First-principles data

Formula & Case & Method & Remark & Result \\
\hline
HCHO(ads) on CoSi2(111) with Si termination and a precoverage of 16.1 Si/nm² & 1.12 nm² cell & rev-vdW-DF2 & - & shortest adsorbate-to-substrate C–Si bond distance 1.99 Å; shortest adsorbate-to-substrate O–Si bond distance 1.68 Å; C–H bond length in the adsorbate 1.10 Å; C–O bond length in the adsorbate 1.44 Å \\
clean NiAl(110) & surface Al atom (bonded to 6 Ni and 4 Al, and to Ni of the adsorbate; level with the adsorbate-free surface's top heavy atom; one of 2 alike) beside intact adsorbed Ni(CO)4, coverage 1.08 per nm² & r²SCAN ΔSCF on r²SCAN+rVV10 geometries & its lab check passed, but had no case like this; partly dissociated, with a bond stretched by over 18%; its calibration, in a metal, may not carry over; at best metastable, as a reacted form is lower & Al 2p3/2 core-level binding energy (CLBE, Fermi-level reference, aligned to one measured peak) 72.59 eV \\